| compound | space group | theory | calculated energy gap, corrected for any spin-orbit coupling, minus the depth of the self-trapped hole (STH) state measured from the VBM [eV] |
|---|---|---|---|
| wurtz-stannite CdLi₂GeO₄ | - | derived from HSE06, and from the study of self-trapping (r²SCAN, with the carrier's self-interaction removed), with any spin-orbit correction | 2.07 |
| ilmenite-type lithium metaarsenate | - | derived from HSE06, and from the study of self-trapping (r²SCAN, with the carrier's self-interaction removed), with any spin-orbit correction | 3.67 |
| AgZn₂O₄B | P2₁/c | derived from HSE06, and from the study of self-trapping (r²SCAN+rVV10, with the carrier's self-interaction removed), with any spin-orbit correction | 0.82 |
| diopside-type MgCaGe₂O₆ | - | derived from HSE06, and from the study of self-trapping (r²SCAN, with the carrier's self-interaction removed), with any spin-orbit correction | 3.13 |
| Sr2Hf3O8 | C2/m | derived from HSE06, and from the study of self-trapping (r²SCAN, with the carrier's self-interaction removed), with any spin-orbit correction | 3.72 |